Simulation summary

formula; system; method; remark; result
H-terminated Ge(001)-(2×1); neutral B atom on Ge's site, 1.28 nm² cell; r2SCAN+rVV10; -; "mean length of the B atom's bonds to the host (in the sixth atomic layer) 2.14 Å; mean length of the B atom's bonds to the host (in the ninth atomic layer) 2.14 Å; mean length of the B atom's bonds to the host (in the top atomic layer, without that site's H) 2.09 Å"
hydrogen-covered 4H-SiC(11-20); neutral B atom on Si's site, 1.07 nm² cell; r2SCAN+rVV10; includes a rearrangement of the surface; mean length of the B atom's bonds to the host (in the second atomic layer) 1.63 Å